Simulation summary

orthorhombic Ti5Co6In [Cmmm, orthorhombic] was studied in r2SCAN, where its bulk modulus equals 161 GPa.